DFT results

| Formula | Space group | Case | Functional | Remark | Result |
|---|---|---|---|---|---|
| H interstitial defect in amorphous InGaZnO4, cooling rate = 3 K/ps | - | site mean, EF set to the CBM, μ = ½E(H2) | HSE06 hybrid DFT | a learned potential made the glass; not checked against measurements; some of its traps are shallow in r2SCAN, and may ionise in a larger cell | formation energy at charge -1 0.86 eV |
| amorphous Al2O3 with 7.2 OH per nm² | - | 1-hexyne adsorbed, 1.11 nm² cell | transition-state theory on optB88-vdW//r2SCAN+rVV10 | not checked against measurements; includes a surface proton's move; one patch of a glass that a learned potential made; the slab has a lower form | Arrhenius activation energy of molecular desorption at 250 °C 0.86 eV; log10 of the molecular desorption rate constant in s⁻¹ at 150 °C 6.9; log10 of the molecular desorption rate constant in s⁻¹ at 250 °C 8.8; log10 of the molecular desorption rate constant in s⁻¹ at 350 °C 10.2; log10 of the molecular desorption rate constant in s⁻¹ at 450 °C 11.1 |
| SiBr4 in solid form | - | molecular solid, space group: P21/c, formula units per primitive cell: 4 | rev-vdW-DF2 | this method missed its lab check on differences between like compounds; this functional's sublimation energies depend on the pseudopotentials | ΔE_sub (static, no vibrations) 62.7 kJ mol⁻¹; heat of sublimation at 298 K 57.8 kJ mol⁻¹; crystal dissociation energy into unrelaxed monomers 62.8 kJ mol⁻¹; energy of the gas-phase optimised molecule relative to the isolated molecule in its crystal conformation -0.1 kJ mol⁻¹ |
| α-cristobalite SiO2(101) with 4.9 Q3 silanols (single Si-OH) per nm² | - | reaction O-Si(nPr)(OMe)2* + H2O → O-Si(nPr)(OH)(OMe)* + MeOH (co-reactant's ligand exchange; following O-H* + Si(nPr)(OMe)3 → O-Si(nPr)(OMe)2* + MeOH; the grafted Si is bonded to one O of the surface), 1.63 nm² simulation cell | ωB97M-V//r2SCAN+rVV10 | r2SCAN+rVV10 missed its lab check on barriers; a higher saddle may lie on the way | Ea from the adsorbed state 1.49 eV; TS energy vs. separated reactants 0.83 eV; reverse barrier from the adsorbed products 1.24 eV |
| Ga + W system (two neutral atoms in free space) | - | lowest state found, classical two-body scattering using the repulsive portion of V(R), COM collision energy | scalar-relativistic LDA | not checked against measurements | diffusion cross-section Q⁽¹⁾ at E = 100 eV 4.43 Å²; diffusion cross-section Q⁽¹⁾ at E = 300 eV 2.86 Å²; diffusion cross-section Q⁽¹⁾ at E = 1000 eV 1.63 Å²; diffusion cross-section Q⁽¹⁾ at E = 3000 eV 0.923 Å² |
| Cu(CF3C(O)CC(CF3)O)* → Cu* + CF3C(O)CC(CF3)O* over the Al-terminated θ-CuAl2 (001) surface | - | - | harmonic transition-state theory on RPBE//rev-vdW-DF2 | the surface itself rearranges | log10 of the reverse reaction rate per site in s⁻¹ at unit coverages and 300 °C 5.8 |
| bare TiN(100) surface | - | reaction Ru(tmm)(CO)3 → Ru(tmm)(CO)2* + CO* (Ru(tmm)(CO)3 = tricarbonyl(trimethylenemethane)ruthenium) at a full inhibitor layer of butanethiol (bound by BuSH → C4H9S* + ½ H2; 5.6 per nm²), less one molecule per cell,, 1.78 nm² periodic slab model | rev-vdW-DF2//r2SCAN+rVV10 | not checked against measurements; a structure isn't fully relaxed; from a constrained structure, not a true saddle; the inhibitors move aside, over an unknown barrier; the reference layer relaxed to a lower form; the true top may be higher | apparent activation energy relative to the separated reactants 2.49 eV; activation barrier relative to the adsorbed state 2.87 eV; change in transition-state energy on inhibition, inhibited minus uninhibited, most favourable site on each surface 2.79 eV |
| Al3YN4 | Cm | Zn substituting for Al, ordered-alloy cell, site 2a, N coordination number 4, mean distance to these N atoms 1.96 Å, with elemental reference states as the atomic chemical potentials | r2SCAN with HSE06 band edges | not checked against measurements | ΔHf (EF = E_VBM + Eg/2) 2.85 eV; stable charge state q at midgap EF -1 e |
| TiPt8 | I4/mmm | r2SCAN structure | HSE06 + Boltzmann transport with a constant relaxation time | the same calculation in r2SCAN missed its lab check on Hall coefficients for a constant mean free path; the mean Hall coefficient's sign depends on the scattering that is assumed | ordinary low-field Hall coefficient RH for B ∥ a at 295 K (negative for electrons) -1.09 ×10⁻¹⁰ m³/C; low-field ordinary Hall coeff. (295 K, B ∥ c, n-type negative) -1.27 ×10⁻¹⁰ m³/C; directional mean of the ordinary Hall coefficient for ωcτ ≪ 1 at 295 K (RH < 0 for electrons) -1.15 ×10⁻¹⁰ m³/C |
| clean (10-10) surface of GaN | - | reaction In(CH3)3(g) → In(CH3)2* + CH3* (dissociative adsorption; In(CH3)2 goes to the N atom and CH3 to the Ga atom) at two bonded surface atoms (bare Ga and bare N), 1.32 nm² simulation cell | RPBE//r2SCAN+rVV10 | not checked against measurements | adsorption energy prior to reaction, negative for binding -0.26 eV; energy of reaction, from isolated reactants to product -1.23 eV |
| AlCu4 | P2_13 | - | RPBE//rev-vdW-DF2 | - | E_f -0.12 eV/atom |
| the aqueous conversion of [Fe(NH3)5(H2O)]²⁺ (octahedral, quintet) to [Fe(NH3)5(H2O)]²⁺ (octahedral, singlet) | - | - | PBE0-D3(BJ)/SMD//B3LYP-D4 with no outer waters | not checked against measurements | standard ΔG at 25 °C 95.1 kJ mol⁻¹ |
| electron-impact dissociative attachment of SbO2Cl gas forming SbO2 and Cl⁻ | - | - | PBE0-D3(BJ)//ωB97X-D3(BJ) | not checked against measurements | thermochemical threshold at 0 K -1.03 eV |
| gas-phase reaction Zn(NEt2)2 → Zn(NHEt)(NEt2) + C2H4 | - | - | transition-state theory on PBE0-D3(BJ) | not checked against measurements | log10[k∞(200 °C)/s⁻¹] -14.8; log10[k∞(300 °C)/s⁻¹] -9.7; log10[k∞(400 °C)/s⁻¹] -6.2 |
| HF-induced Si–C bond scission in SiF3–CH3 (low-k OSG cluster model) in water | - | 1 further explicit water, etchant at 1 mol/L, associative path | ωB97M-V/C-PCM//B3LYP-D4 | this method missed its lab check | G_rel of the reactant complex (RC) at 25 °C, with the infinitely separated reactants set to zero 27.0 kJ mol⁻¹; free energy of the adduct intermediate relative to the isolated reactants at 25 °C 66.4 kJ mol⁻¹; Gibbs energy of the second transition state relative to the separated reactants (Si-O forms, Si-C breaks and H transfer, 25 °C) 158.3 kJ/mol; ΔG(separated reactants → product complex) at 25 °C -53.0 kJ mol⁻¹ |
| gas-phase dissociative electron attachment e⁻ + AlMe(NCO) → Al(NCO)⁻ + CH3 | - | - | CCSD(T)//ωB97X-D3(BJ) | not checked against measurements | thermochemical threshold at 0 K 1.21 eV |